First-principles data

Task: estimate the rev-vdW-DF2 result for the reaction Ir(C2H4)2(Cp)* → Ir(cyclo[CCHCHCHCH])(C2H4)2* + H* on Ir(211) precovered with 7.7 O per nm² (cell cross-section 1.82 nm^2) (remark: this method missed its lab check on clean surfaces' barriers).
Answer: reaction barrier measured from the adsorbed reactant 0.83 eV